Computed values

DFT (PBEsol) gives orthorhombic Ga2InP2As (010) (space group Imm2) (slab thickness = 6.0 Å) a γ_surf of 0.86 J/m2. DFT (PBEsol) gives a neutral Li interstitial in CdZn3O4 (space group P3m1) (32-atom cell) a maximum change in position of a host atom of 0.143 Å. DFT (PBEsol) predicts that trigonal CoPtNi (space group P3m1) has a mean density of states in a window of roughly ±0.2 eV centred on E_F of 1.158 states/eV per atom, a mean Fermi speed of 3.314 10⁵ m/s, a spin polarisation in the vicinity of the Fermi level of -70.02 % and a highest spin moment of any atom of 1.800 μB. SevenNet-l3i5+D3(BJ) (machine-learned potential) gives rhombohedral CdMgSSe (space group R3m) a formation energy of -0.96 eV per atom. DFT (PBE) predicts that Pt10In2AsP (space group Pmmm) has a mean density of states in a window of roughly ±0.4 eV centred on E_F of 0.237 states/eV per atom. WC predicts that a neutral Ag-on-Li antisite (4-fold site) in LiAgSe (space group P21) (24-atom cell, from the pure elements) (remark: doubtful: it includes the strain energy of another functional's geometry) has a defect formation energy of 1.77 eV. MACE-MPA-0+D3(BJ) (machine-learned potential) gives monoclinic Ga2Al2SiO8 (space group C2/m) a V/N of 10.0 A^3/atom. MACE-MPA-0 (machine-learned potential) predicts that the In_Sc^0 defect (site 1 of 2) in trigonal YScInN3 (space group P3m1) (36-atom supercell, referenced to the pure elements) has a defect formation energy of 4.50 eV.